A (311)-oriented surface of RhSn2 (space group No. 225) (film thickness 11.4 Å) was studied in vdW-DF3-opt1, where its mean density of states in a window of roughly ±0.2 eV centred on E_F equals 0.490 states/eV per atom. Within mBEEF, Hf2PdGe2 (space group No. 127) (remark: doubtful: it includes the strain energy of another functional's geometry) is found to have an E_f of -0.8 eV/atom. NiAu4 (space group No. 87) was studied in MACE-MPA-0 (machine-learned potential), where its C44 equals 45.23 GPa, its Poisson's ratio (Voigt–Reuss–Hill average) equals 0.412, its longitudinal wave velocity of the polycrystalline aggregate equals 3.240 km s⁻¹, its v_t (polycrystal) equals 1.254 km s⁻¹ and its Debye temperature from elastic constants equals 165.9 K. Mg3Y3PtSi2 (space group No. 189) was studied in DFT (PBEsol), where its V/N equals 21 Å^3/atom. Within r2SCAN0, huntite-type TmAl3B4O12 is found to have a computed energy gap between occupied and unoccupied states of 6.680 eV and a highest spin moment of any atom of 1.996 μ_B. Within DFT (r2SCAN), a (11-20)-oriented surface of HfWN (space group No. 156) (film thickness 4.7 Å) is found to have a computed VBM–CBM gap of 0.0 eV. Within DFT (PBEsol), a (11-20)-oriented surface of Ti2RhNiSb2 (space group No. 160) (film thickness 8.4 Å) is found to have a computed VBM–CBM gap of 0.0 eV. The (10-11) surface of Cs2Sb2Al2O7 (space group P-3m1) (8.7 Å film) was studied in HISS, where its computed VBM–CBM gap equals 3.4 eV. A (010)-oriented surface of Zr2RhAu6 (space group No. 12) (film thickness 7.7 Å) was studied in DFT (PBEsol), where its computed VBM–CBM gap equals 0.0 eV. Within DFT (PBEsol), Ca2Nb4IrPt3 (space group No. 38) is found to have a mean density of states in a window of roughly ±0.4 eV centred on E_F of 0.979 states/eV per atom, a G_VRH of 16.29 GPa, a VRH-averaged elastic modulus E of 46.87 GPa, a frequency of the highest optical mode at Γ in the computed cell of 247.2 cm-1, a Poisson's ratio (Voigt–Reuss–Hill average) of 0.439 and a longitudinal wave velocity of the polycrystalline aggregate of 3.867 km s⁻¹. Within hybrid DFT (HSE06), a (0001)-oriented surface of D024 TiPt3 (space group No. 194) (film thickness 15.7 Å) (remark: doubtful: it includes the strain energy of another functional's geometry) is found to have a surface energy γ of 2.1 J m-2. Within DFT (r2SCAN), F replacing N (next to 6 Mo) in NbMo2CrN4 (space group No. 156) (substitution level 1/16) is found to have a mean density of states in a window of roughly ±0.4 eV centred on E_F of 0.552 states/eV per atom.